Computed values

reaction Rh(MeCp)(chd)* + O* → Rh(MeCp)* + cyclo[CH(O)CHCH2CH2CHCH]* on Rh(100), chd: 1,3-cyclohexadiene by harmonic transition-state theory on optB88-vdW//rev-vdW-DF2 (remark: the same calculation in rev-vdW-DF2 missed its lab check on barriers; a ligand is bound by another atom than usual; an adsorbate's ring lies on the surface, and has nearly left its metal; the path may rise further; only an estimate, as no saddle converged) → log10 of the backward rate constant in s⁻¹ (300 °C, per site at unit coverages) -10.0
perovskite BaTiO3 with 2 Sr for Ba and 2 Zr for Ti in 8 formula units, one quasi-random cell, stress-free, space group Cm, pseudocubic axes a ≤ b ≤ c by r²SCAN+rVV10 (remark: this method missed its lab check; the cell is polar, so this may be a frozen ferroelectric's response) → soft-mode frequency along a 203 cm-1, soft-mode frequency along b 203 cm-1, soft-mode frequency along c 153 cm-1, soft-mode share of the ionic permittivity along a 0.20, soft-mode share of the ionic permittivity along b 0.20, soft-mode share of the ionic permittivity along c 0.13
Ti5Si3 (space group P63/mcm), Sb on Ti's site, the lowest of the inequivalent sites, rich limits set by the pure elements or spontaneous vacancies, ignoring other compounds by PBEsol on r²SCAN geometries (remark: not checked against measurements) → solution energy (Ti-rich, Sb from bulk Sb) 2.52 eV, solution energy (Si-rich, Sb from bulk Sb) 1.18 eV
diamond cubic Si, F-Se pair (Fᵢ–Se_{Si}), q = 0, S = 1/2, approximate Cs symmetry by HSE (remark: probably depends on the cell's size; sensitive to the k-mesh) → net spin on all the F atoms 0.02 electrons, net spin on all the Se atoms 0.03 electrons, net spin on all the Si atoms 0.95 electrons
(In, Gd)-codoped w-AlN with In on 8.33% and Gd on 8.33% of cation sites, no applied stress, one SQS realization with cell contents Al₄₀In₄Gd₄N₄₈, uniformly poled (one domain) by GGA-PBEsol (remark: not checked against measurements) → elastic constant C11 316 GPa, elastic constant C12 132 GPa, elastic constant C13 109 GPa, elastic constant C33 305 GPa, elastic constant C44 88 GPa
Al substituting for Ru at the RuAl(110)/Si-terminated 3C-SiC(111) coincidence interface, 13:20 surface-cell coincidence at 16.1° rotation, SiC strained by 0.8% and -1.3%, one antisite atom per 1.64 nm² by GGA-PBEsol (remark: the same calculation in r2SCAN missed its lab check; an idealized interface, with no sites tried inside the SiC; includes a transfer of charge that parted faces wouldn't have) → Rice-Wang change in the work of separation per antisite atom (negative if embrittling) (antisite atom on the SiC fracture surface) -0.48 eV
charge-compensated Ho-doped tetragonal Hf₀.₅Zr₀.₅O₂ (P42/nmc) with Ho on 12.5% of cation sites and vacancies on 3.12% of O sites, zero external stress, random alloy modelled by one Hf₁₄Zr₁₄Ho₄O₆₂ SQS by r²SCAN+rVV10 (remark: this method missed its lab check) → mean static permittivity (at fixed strain) 32.9, lowest principal static permittivity (at fixed strain) 24.5, middle principal static permittivity (at fixed strain) 34.5, highest principal static permittivity (at fixed strain) 39.8
CuScP₂Se₆ monolayer, CuInP₂S₆ structure type, uniform polarization reversal at fixed lattice, starting with the dipole pointing up, s is the path length over all atoms by r²SCAN+rVV10 (remark: not checked against measurements) → electrostatic potential step at s = 0.28 Å (vacuum above minus below) 0.42 V, electrostatic potential step at s = 0.63 Å (vacuum above minus below) 0.30 V, electrostatic potential step at s = 0.92 Å (vacuum above minus below) 0.19 V, electrostatic potential step at s = 1.3 Å (vacuum above minus below) 0.09 V, electrostatic potential step at s = 1.68 Å (vacuum above minus below) 0.00 V